Computed values

[HSE06 hybrid DFT] Cs2LiMgInSn3 [C2/m]: computed minimum direct band gap = 0.95 eV, computed band gap with SOC = 0.62 eV
[r2SCAN meta-GGA] Bi2RuO5 [P2_1/c]: enthalpy of formation = -1.15 eV/atom
[r2SCAN meta-GGA] Mo3Mn2C [P4132]: largest site-resolved magnetic moment = 3.42 Bohr magnetons, volume magnetization μ_0M = 0.00 T, abs(P(E_F)) = 0.00 %, FM stabilisation energy against the most favourable competing order = -144 meV per magnetic atom
[r²SCAN+U] Lu4FeSbO10 [Pm]: K_0 = 168 GPa
[r2SCAN meta-GGA] GaTi3N2 [P6_3/mmc], (10-12)-oriented surface: work function = 4.12 eV
[r²SCAN+rVV10] CrSn3P4 [P-1]: volume per atom = 20.0 Å3/atom
[r2SCAN meta-GGA] SmMnAlGe [Cmcm]: volumetric mass density = 6.29 g/cm3, energy relative to competing phases = 51 meV atom⁻¹, electronic DOS g(E_F) = 0.35 per eV per atom
[r²SCAN+U] Fe2O3 [C2/m]: enthalpy of formation = -1.60 eV/atom [measured: Fe2O3 (R-3c): formation enthalpy = -824.2 kJ/mol]
[r²SCAN+U] Li2CuVO4 [Imma]: K_0 = 114 GPa
[HSE06 hybrid DFT] Y2CuO4 [P2_1/c]: computed minimum direct band gap = 3.33 eV, volumetric mass density = 5.81 g/cm3
[DFT (PBEsol)] In3AlBi4 [P-43m]: volumetric mass density = 6.89 g/cm3, energy relative to competing phases = 79 meV atom⁻¹, electronic DOS g(E_F) = 0.04 per eV per atom
[r2SCAN meta-GGA] YSc2Ge [P4_2/n]: largest site-resolved magnetic moment = 0.30 Bohr magnetons, volume magnetization μ_0M = 0.00 T, abs(P(E_F)) = 0.00 %, FM stabilisation energy against the most favourable competing order = -18 meV per magnetic atom
[r2SCAN meta-GGA] Mn3Fe2SiC [Fd-3m]: net spin moment = 0.00 μB/atom
[HSE06 hybrid DFT] BaCa2MnPHF4 [R3m]: largest site-resolved magnetic moment = 3.56 Bohr magnetons, volume magnetization μ_0M = 0.00 T, FM stabilisation energy against the most favourable competing order = -127 meV per magnetic atom
[r2SCAN meta-GGA] LiMn5Te6 [P-31m]: volume per atom = 24.1 Å3/atom
[r2SCAN meta-GGA] NbV2S [Cmcm]: net spin moment = 0.00 μB/atom
[r²SCAN+DMFT at 600 K with a fixed double counting] K2Ti5Te8 [P2/m], double counting: fixed, bands: r2scan, kelvin: 600: proportion of states on the magnetic ions at the poorer edge of the DMFT band gap, defined as 0 if the gap is absent or set by a broad band = 0.00 %
[DFT (PBEsol)] Pr4Mn8GeSi3C4 [Pm] (remark: 4f moments left out; the magnetic order is undecided): largest site-resolved magnetic moment = 1.29 Bohr magnetons, volume magnetization μ_0M = 0.01 T, abs(P(E_F)) = 4 %, FM stabilisation energy against the most favourable competing order = -14 meV per magnetic atom
[r2SCAN meta-GGA] MoMnCo2 [Cmcm], non-spin-polarized: volume per atom = 11.4 Å3/atom
[r²SCAN+rVV10] YInHfTe5 [Pm]: volume per atom = 34.5 Å3/atom
[r²SCAN+rVV10] La2SiOSe4 [P2_1], non-spin-polarized: volumetric mass density = 5.48 g/cm3, atomization energy per atom = 5.46 eV/atom
[r²SCAN+rVV10] Nb4P3N [C2/m]: enthalpy of formation = -1.09 eV/atom
[the RPA on the bulk modulus (on r²SCAN's orbitals)] Ti5MoC2N4 [R3m]: RPA bulk modulus = 292 GPa
[r²SCAN+rVV10] Sc3Se3S [Cm]: volumetric mass density = 4.25 g/cm3, energy relative to competing phases = 41 meV atom⁻¹, atomization energy per atom = 5.41 eV/atom, electronic DOS g(E_F) = 0.44 per eV per atom